Computed values

| crystal | symmetry | system | functional | remark | result |
|---|---|---|---|---|---|
| Pt5TlSi | P4/mmm | cell and coordinates from the r²SCAN meta-GGA | r²SCAN with spin–orbit coupling + Boltzmann transport with a constant mean free path | the same calculation in r2SCAN missed its lab check | apparent carrier concentration from the magnitude of the mean Hall coefficient at 295 K 1.29 ×10²² cm⁻³; carrier Hall mobility normalised to a mean free path of 1 nm at 295 K 3.08 cm² V⁻¹ s⁻¹ |
| amorphous SiO2 with 4.1 OH per nm² | - | surface O atom (bonded to Si, and to Zr of the adsorbate; 0.5 Å below the adsorbate-free surface's top heavy atom; one of 2 alike) beside the adsorbed product of the step O-H* + O-ZrCl3* → (O)2ZrCl2* + HCl (earlier: ZrCl4 binds at O-H and loses Cl as HCl), coverage 0.69 per nm² | r²SCAN+rVV10 | one small patch, and a learned potential made the glass; the surface is metastable, as it has a lower form; the product may have lower forms | d_O-Si 1.62 angstrom; O–Zr(ads) bond length 1.91 angstrom |
| Ge | Fd-3m | Ge-site Ti at the (111) ESF, 0 charge state, referenced to the corresponding site in the bulk | r²SCAN (VASP) | not checked against measurements | relative energy of the site with local cubic stacking at a distance of 1.2 Å from the middle of the fault -0.073 eV; site energy at 2.0 Å from the fault center (hexagonal stacking) -0.106 eV; site energy at 4.5 Å from the fault center (hexagonal stacking) -0.115 eV; relative energy of the site with local cubic stacking at a distance of 5.3 Å from the middle of the fault -0.064 eV; relative energy of the site with local cubic stacking at a distance of 8.6 Å from the middle of the fault 0.001 eV |
| dangling bond on a Si atom back-bonded to two Si atoms and one O atom near the HfO2/SiO2/Si(001) interface (model 2) | - | 0.5 Å into the Si from interface 1, the upper (001) face of Si against SiO2, total charge +1, reaction: Si-H + H on an anion → bare Si + H2 | DFT-HSE06 | one path at one site in one model; this method missed its lab check | reverse barrier 0.72 eV |